First-principles data

We ran r2SCAN on SnNi$_{2}$Gd$_{6}$ [Immm] and found that its gadolinium 5d occupation number per atom is 2.2, its barycentre of the filled part of the Gd 5d band referenced to the Fermi energy is -1.63 eV, its gadolinium 4f occupation number per atom is 7.0, its barycentre of the filled part of the Gd 4f band referenced to the Fermi energy is -5.48 eV, its nickel 3d occupation number per atom is 8.8 and its barycentre of the filled part of the Ni 3d band referenced to the Fermi energy is -2.00 eV.

We ran r2SCAN on SrPdSi [P213] and found that its palladium 4d occupation number per atom is 9.4, its barycentre of the filled part of the Pd 4d band referenced to the Fermi energy is -3.78 eV, its silicon 3p occupation number per atom is 3.3 and its barycentre of the filled part of the Si 3p band referenced to the Fermi energy is -2.52 eV.

We ran r2SCAN on CsAg2CeF8 [I422] and found that its cerium 4f occupation number per atom is 0.8, its barycentre of the filled part of the Ce 4f band referenced to the Fermi energy is -2.96 eV, its fluorine 2p occupation number per atom is 5.6 and its barycentre of the filled part of the F 2p band referenced to the Fermi energy is -3.62 eV.

When Ga$_{2}$CuPtLa [P4/nmm] is calculated with r2SCAN, the lanthanum 5d occupation number per atom is 2.1, the barycentre of the filled part of the La 5d band referenced to the Fermi energy is -2.57 eV, the lanthanum 4f occupation number per atom is 0.2, the barycentre of the filled part of the La 4f band referenced to the Fermi energy is -1.88 eV, the platinum 5d occupation number per atom is 8.9 and the barycentre of the filled part of the Pt 5d band referenced to the Fermi energy is -3.57 eV.